Crystal; Space group; Theory; Result
SrPd₂AuGe; P4/nmm, no. 129; r2SCAN meta-GGA; "V_zz at the Au nucleus -24.6 ×10²¹ V/m²; quadrupole asymmetry parameter for gold 0.00; absolute value of eQV_zz/h at the gold nucleus 326 MHz; maximum gold nuclear quadrupole resonance (NQR) frequency 163 MHz"
ordered Na₀.₅Li₀.₅HgCl₃; R-3, no. 148; r²SCAN+rVV10; V_zz at the Hg nucleus 51.8 ×10²¹ V/m²
RbHgInCl₄; P2₁/m, no. 11; r²SCAN+rVV10; "V_zz at the Hg nucleus 4.86 ×10²¹ V/m²; quadrupole asymmetry parameter for mercury 0.38"
Hf₆IrBi₂; P-62m, no. 189; r2SCAN meta-GGA; "V_zz at the Ir nucleus 36.8 ×10²¹ V/m²; quadrupole asymmetry parameter for iridium 0.00; absolute value of eQV_zz/h at the iridium nucleus 727 MHz; maximum iridium nuclear quadrupole resonance (NQR) frequency 363 MHz; V_zz at the Bi nucleus -5.14 ×10²¹ V/m²"